First-principles data

Q: What does r2SCAN meta-GGA give for Sc4TeS2 in Cmcm, no. 63 (biaxially strained by +1% in the (010) plane)?
A: The distance from Sc to its farthest first-shell neighbor is 2.606 Å and the out-of-plane strain ε⊥ for the (010) orientation is -1.198 %.

Task: estimate the r2SCAN meta-GGA result for YSc2AlN4 in C2/m, no. 12 (biaxially strained by -1% in the (010) plane).
Answer: distance from Sc to its farthest first-shell neighbor 2.360 Å and out-of-plane strain ε⊥ for the (010) orientation 0.505 %